compound, space group, system, functional, remark, formation energy [eV/atom], experimental value
Ge1 S2 Sb2 Te2, R3m, "2D slab, 1 layer", rev-vdW-DF2, -, -0.18, -
Al1 Ga1 I6 O18, P3, -, r²SCAN+D3(BJ)-ATM, -, -0.86, -
Ge1 Mg2 O6 Ti1, R3, -, SevenNet-l3i5 (machine-learned potential), -, -2.52, -
Ga1 P1, -, -, PBE+D4, doubtful: it includes the strain energy of another functional's geometry, -0.43, "formation enthalpy = -24.8 kcal/mol (sphalerite, 298 K, from cell with red phosphorus, emf)"
Ge1 Sb2 Se4, R3m, -, LAK, doubtful: it includes the strain energy of another functional's geometry, -0.11, -
Al3 Mg5, C2, -, PET-MAD-S 1.6 (machine-learned potential), -, 0.03, -
Ba1 Fe2 S3, Cmcm, -, DFT-PBE, doubtful, -0.98, -
HfZr2TiS6O2, C2, -, WC, -, -1.78, -
Mo1 Ta2, Fmmm, -, DFT-PBE, -, -0.07, -
insizwaite (PtBi2), -, -, optB86b-vdW, doubtful: it includes the strain energy of another functional's geometry, -0.22, -
WMoC, Pnc2, -, r²SCAN+rVV10, doubtful: it includes the strain energy of another functional's geometry, -0.11, -
Sn2PbO4, P42/mbc, -, DFT-PBEsol, -, -1.13, -
Br3 Cu1 Ga1 I1, Cm, -, PET-OMAD-S (machine-learned potential), doubtful: it includes the strain energy of another functional's geometry, -0.58, -
Ge5 Sn3, P-43m, -, DFT (LDA), -, 0.05, -
ceria (CeO2), Fm-3m, -, TPSS, doubtful: it includes the strain energy of another functional's geometry, -3.51, "formation enthalpy = -1089 kJ/mol, or -3.762 eV/atom (fluorite, 298 K)"
Al1 In2 N1 P2, P3m1, -, PBEsol+D3(BJ), doubtful: it includes the strain energy of another functional's geometry, -0.16, -